ωB97M-V//r2SCAN+rVV10 run on amorphous Si3N4, surface groups: 4.3 NH2/nm² + 4.3 NH/nm², tricarbonyl(2,3-dimethylbutadiene)ruthenium adsorbed on a full inhibitor layer of butanal (bound by butanal → C4H8O*; 0.9 per nm²), cell footprint 1.16 nm² (remark: not checked against measurements; one patch of a glass that a learned potential made; the slab has a lower form) finished: E_ads of the molecule (negative = bound) = -0.86 eV
RPBE on r2SCAN geometries run on additional phosphorus atom in the amorphous Ti42C17N41 matrix, initial guess: largest voids, structure relaxed, mean across sites (remark: the same calculation in r2SCAN missed its lab check; a learned potential made the glass; some hops end in hardly any well; single hops understate the barrier to diffusion) finished: lowest barrier for a single hop = 1.20 eV, solution energy at the easiest hop's saddle against bulk P = 1.93 eV